r2SCAN+D3(BJ) run on Hf2ZrS4Te2 (#164) finished: lattice constant a = 3.743 Å, unit cell dimension c = 18.60 Å
DFT (LDA) run on B2CS (I-42d), (110) surface, 5.8 Å film finished: IP = 5.47 eV
DFT-PBEsol run on (100) CsRh2As2 surface (#139), 8.0 Å film finished: density of states within about 0.2 eV of the Fermi energy = 0.759 states/eV per atom
DFT-r2SCAN run on VPd9Zn2 (#123), neutral vanadium-on-Zn antisite, 48-atom cell finished: density of states within about 0.4 eV of the Fermi energy = 0.788 states/eV per atom